First-principles data

Q: What does r²SCAN+rVV10 give for TlCuAmSe$_3$ (Cmcm, No. 63)?
A: The calculated band gap with spin-orbit coupling is 0.00 eV.